DFT results

amorphous InGaZnO4 with a low mass density of 5.24 g cm⁻³, O atom (neighbours Zn at 1.85 Å (which has 4 O), Zn at 1.96 Å (4 O), In at 2.04 Å (5 O)), defect-free quenched configuration #4, spectral broadening 1 eV, measured ZnO peak used as the energy calibration standard by r2SCAN with half a core hole (remark: not checked against measurements; a learned potential made the glass) => O K-edge XANES peak height (absolute cross section, peak 1 of 3) 1.07 Mb, O K-edge XAS peak cross-section (peak 2 of 3) 0.66 Mb, O K-edge absorption cross section at the 3rd of 3 peaks 0.56 Mb